ZnGeWO6 (P-31c) | SevenNet-0 (machine-learned potential) | bulk modulus 186 GPa
HfTi2C (Cmmm, No. 65), (100) face, 9.2 Å film | PBEsol | calculated band gap 0.00 eV
Na6AsBi (P-6m2), (11-20) surface, 13.1 Å film | HSE06 | mean distance to the nearest neighbour 2.984 Å | distance between the film's outermost nuclei 11.06 Å | shortest distance between two atoms 2.848 Å
Ti2In5 (P4/mbm, No. 127) | LDA | density of states within about 0.4 eV of the Fermi level 0.700 states/eV per atom
CsTlTe (P3m1), (11-20) surface, 7.5 Å film | r²SCAN+SOC | surface energy 0.16 J/m2
Ca2Zn3 (Immm, No. 71), (100) face, 8.8 Å film | PBEsol | surface energy 0.90 J/m2
CaAuSb, (10-10) slab, about 8 Å thick | N12-SX | calculated band gap 0.61 eV
CaSn2Br6 (C2/m, No. 12) | rVV10 | electron effective mass 0.49 m_e